Calculated properties

When the reaction Ca(OCH3)* + F* → Ca vacancy + CaF(OCH3)(g) at a top Ca atom (originally bonded to 7 F) on CaF2(111) surface (periodic surface cell, 1.52 nm² in area) is calculated with rev-vdW-DF2//r²SCAN+rVV10 (remark: not checked against measurements), the etch product desorption energy is 5.81 eV.

When the etch step (*Si)Ge(OH)3 + H2O(g) → *SiH + Ge(OH)4(g) (H2O breaking the last Ge-Si back bond; once the site has reacted with 2 H2O) on (2×1)-reconstructed Si0.5Ge0.5(100) surface with each dimer atom terminated by one hydrogen atom (Ge site, reactant r(Ge-O) = 1.78, 1.79, 1.80 Å and r(Ge-Si) = 2.39 Å, rupture of the 2.39 Å bond, A_cell = 1.22 nm²) is calculated with transition-state theory on RPBE//r²SCAN+rVV10 (remark: r2SCAN+rVV10 missed its lab check on barriers; a lower path may exist; one random arrangement of the alloy), the base-10 logarithm of the reaction rate in s⁻¹ per unoccupied site, starting from the gaseous reactant at 1 Torr and 25 °C is -25.9, the base-10 logarithm of the reaction rate in s⁻¹ per unoccupied site, starting from the gaseous reactant at 1 Torr and 250 °C is -14.0 and the base-10 logarithm of the reaction rate in s⁻¹ per unoccupied site, starting from the gaseous reactant at 1 Torr and 600 °C is -7.6.

We ran B3LYP-D4/C-PCM with no outer waters on [Hg(HSO4)(H2O)5]+ in water (octahedral, singlet, ligand bound by 1 sulfuryl O, protonated at sulfuryl O; ligand, in any protonation state: sulfate) and found that its oxygen–hydrogen bond length for the most positive hydrogen is 0.972 angstrom, its zero-point vibrational energy is 392.4 kJ/mol and its Hg coordination number is 6.

When Se on O's site in cubic Sc2O3 (Ia-3) is calculated with r2SCAN, the Se–O nearest-neighbour bond length for charge +6 is 1.72 angstrom, the Se off-site displacement, q = +6 is 2.16 angstrom, the Se–O nearest-neighbour bond length for charge +4 is 1.78 angstrom, the Se off-site displacement, q = +4 is 1.76 angstrom, the Se–O nearest-neighbour bond length for charge +2 is 1.85 angstrom and the Se off-site displacement, q = +2 is 0.76 angstrom.

We ran ωB97M-V//ωB97X-D3(BJ) on gaseous Co(acac)(CO) (name: (acetylacetonato)(carbonyl)cobalt) and found that its Co 3d AO contribution to the ionized MO (vertical ionization) is 94 % and its root-mean-square (RMS) radius of the orbital from which the electron is removed in vertical ionization is 1.0 angstrom.

We ran DLPNO-CCSD(T)/CBS//B3LYP-D4 plus ωB97M-V/SMD solvation on the aqueous oxidation of the Si-P bond of SiH2(OH)-PH2 (a cluster model of phosphorus-doped silicon) by H2O2 with HCl (3 further explicit waters, etchant at 1 mol/L, its parts already together, a second alternative to the lowest path found, multistep oxidation) (remark: this method missed its lab check) and found that its Gibbs free energy of activation ΔG‡ at 25 °C for the greatest climb from the reactants or any previously reached minimum is 88.0 kJ/mol.

We ran r²SCAN+rVV10 on the band of the symmetric C-H stretch of CH3 bonded to Si (3 modes per cell) at the reacting site before the step O-SiMe3* + MoO2Cl2 → O-MoO2Cl* + SiMe3Cl (earlier: SiMe3(NMe2) binds at O-H and loses NMe2 as HNMe2) on α-cristobalite SiO2(101) with 4.9 single silanols per nm² (1.6 nm² cell) (remark: not checked against measurements) and found that its absolute IR intensity A per cell (E-field perpendicular to the surface) is 2.1 km/mol.

We ran r2SCAN on a Zn atom (bonded to 4 O; 3.62 Å from the defect) at an O vacancy (charge +2; the missing O was bonded to 3 Zn; nearest metals Zn at 2.1 Å, Zn at 2.7 Å, Zn at 2.7 Å, Ga at 3.2 Å and Zn at 3.3 Å) in Ga-Zn-O in the amorphous phase (Ga:Zn at. ratio 1:2) (remark: such values missed their lab check; a learned potential made the glass; includes a lasting rearrangement of the glass) and found that its nuclear quadrupole coupling constant C_Q of ⁶⁷Zn is 25.2 MHz and its quadrupolar asymmetry parameter ηQ is 0.69.

We ran harmonic transition-state theory on r²SCAN+rVV10//rev-vdW-DF2 on the reaction NH3* → NH2* + H* on Ir(211) precovered with 9.1 NH per nm² (1.09 nm² cell) (remark: the same calculation in rev-vdW-DF2 missed its lab check on clean surfaces' barriers) and found that its log10(k1/s⁻¹), forward step, T = 200 °C is -1.5, its log10(k1/s⁻¹), forward step, T = 300 °C is 1.0, its log10(k1/s⁻¹), forward step, T = 400 °C is 2.8 and its log10(reaction probability per collision from the gas) at 300 °C, site blocking by the layer ignored is -6.7.

We ran DD-RSH-CAM on a Mn atom occupying a Hf lattice site in HfO4Zr (P21, monoclinic) (atomically ordered alloy) (remark: less sure for a partly filled d or f shell; this method missed its lab check) and found that its E(-/2-) - E_VBM is 2.86 eV and its E_CBM - E(-/2-) is 3.86 eV.

We ran r2SCAN on a Ga atom (bonded to 5 O; 2.79 Å from the defect) at interstitial H (charge +1; as a hydroxyl; nearest metals Ga at 2.4 Å, Ga at 2.4 Å, Ga at 2.8 Å, Zn at 2.9 Å and Ga at 3.0 Å) in amorphous indium gallium zinc oxide with an atomic ratio of In:Ga:Zn = 1:4:1 (remark: not checked against measurements; a learned potential made the glass; without the cell's charged background, about 0.2 eV higher per unit of positive charge; with the core hole its sign may differ) and found that its initial-state Ga 1s core-level binding energy shift relative to the Ga average in the defect-free film is 0.21 eV and its initial-state Ga 1s core-level binding energy shift relative to the same atom in the defect-free structure is 0.05 eV.

We ran RPBE on rescaled r²SCAN geometries on an added oxygen atom in amorphous Pd80Si20 (in one cell, at the most stable site, with nearby atoms Si 1.66, Pd 2.29, Pd 2.38, Pd 2.39 Å away, without zero-point energy) (remark: not checked against measurements; a learned potential made the glass) and found that its dissolution energy per atom from gaseous triplet O2 at the most stable site is -0.28 eV.